Q: What does MACE-MPA-0 (machine-learned potential) give for HfZrTiSiO8 [I-4]?
A: The energy of mixing ΔE_mix (reference states: HfZrTi2O8 and HfZrSi2O8, both in space group I-4) is 1.689 meV/atom.